Calculated properties

| crystal | symmetry | case | theory | remark | result |
|---|---|---|---|---|---|
| Bi2Mg2NaK | P4mm | neutral magnesium vacancy (V_Mg), 24-atom supercell, referenced to the pure elements | GGA-PBEsol | - | E_f 2.0 eV |
| RhLiKF6 | P312 | - | r2SCAN+D3(BJ) | doubtful: it includes the strain energy of another functional's geometry | enthalpy of formation -2.4 eV per atom |
| AuNiPd2 | P4/mmm | (110)-oriented surface, d_slab = 5.9 Å | r²SCAN | - | workfunction 5.0 eV |
| RbCl2 | I4/mmm | (100)-oriented surface, d_slab = 4.5 Å | r²SCAN | - | ionization energy 6.6 eV |
| AlGa2P3 | Cm | neutral gallium vacancy (V_Ga) (site 4 of 4), 36-atom supercell, referenced to the pure elements | SOGGA | doubtful: it includes the strain energy of another functional's geometry | E_f 4.7 eV |
| Hf6BGe2 | P31m | - | HSE | - | N(E) within ~0.4 eV of EF 0.411 states/eV per atom |
| MoTa3 | Fm-3m | neutral tantalum vacancy (V_Ta) (next to 4 Mo and 4 Ta), 32-site supercell | r²SCAN | - | mean outward NN displacement Δr around the defect -0.135 angstrom; max. displacement of host atoms 0.223 angstrom |
| BaCuAsS4 | I-4 | neutral S interstitial, 28-atom cell | r²SCAN | - | max. displacement of host atoms 1.762 angstrom |
| Al3PdCa3Ge2 | P-62m | - | GGA-PBEsol | - | volume 20 Å³ per atom |
| Sn2La2Sr | P4/mbm | - | GGA-PBEsol | - | volume 33 Å³ per atom |
| Al5NbTi2 | I4/mmm | (100)-oriented surface, d_slab = 9.8 Å | r²SCAN | - | N(E) within ~0.2 eV of EF 0.588 states/eV per atom |
| SrCsSbBr6 | P312 | (11-20)-oriented surface, d_slab = 3.8 Å | PET-MAD-S 1.6 (machine-learned potential) | - | surface energy σ 0.2 J m⁻² |
| monoclinic NbYO4 | - | substitutional gallium impurity at the niobium site (Ga_Nb), 1/4 substitution | HLE17 | - | net spin magnetic moment per cell 2.002 μ_B; largest on-site spin moment 0.720 μ_B |
| γ-TiAl | P4/mmm | In substituting for Ti, 1 in 16 | r²SCAN | - | N(E) within ~0.4 eV of EF 0.759 states/eV per atom |
| RuNi3W | Cm | - | r²SCAN | - | average bond length from Ni to its 12 closest atoms 2.579 angstrom; average bond length from Ru to its 12 closest atoms 2.586 angstrom |
| marcasite FeS2 | Pnnm | (100) surface, 6.6 Å film | SevenNet-0 (machine-learned potential) | - | surface energy σ 1.7 J m⁻² |